{"formula": "one adsorbed Ti atom on an Ag(110) substrate", "xc": "r2SCAN+rVV10", "remark": "the adatom is metastable, as it's lower once it enters or rearranges the surface", "adatom–Ag bond length (shortest) at the most stable site [Å]": 2.72, "Δz from the clean surface's topmost atom, at the most stable binding site [Å]": 1.25, "Bader charge at the lowest-energy site [e]": 1.04, "magnitude of the Hirshfeld atomic spin population N↑ − N↓ of the adatom at the minimum-energy site [Bohr magnetons]": 1.95}